DFT results

r2SCAN molecular dynamics predicts that the recoil ejection of Cl from the surface of a-Si₃N₄ with NH₂ and NH (reconstructed) + 3.4 HCl nm⁻² (kick along the outward normal to the Cl atom, which has no covalent bonds to the surface and lies 1.36 Å below the highest atom, 1.16 nm² cell at 0 K, one trajectory after a recoil of 5.67 eV) (remark: a learned potential made the glass) has a highest force resisting the escape of Cl from the surface of 0.75 eV/Å, a chlorine height increase Δh at peak force of 1.52 Å, a θ_exit (from the surface normal, as the Cl comes clear) of 4 deg, an in-plane kinetic energy of Cl on leaving the surface of 0.02 eV, a slab KE as Cl clears the surface of 0.07 eV and a maximum slab-atom displacement d_max as the Cl clears the surface of 0.42 Å.